Computed values

Task: estimate the PBEsol+D3(BJ) result for silicon diselenide [P-3m1] ((0001) biaxial strain, ε_∥ = +2.25%, ε_⊥ = 0).
Answer: m_e* 0.34 mₑ

Task: estimate the HSE06+BSE result for Mg2AsN3 [Cmc2_1] (shear strain of +2.25% between the [100] and [001] directions).
Answer: reflectivity at 589 nm 15.10 % and n at 589 nm 2.271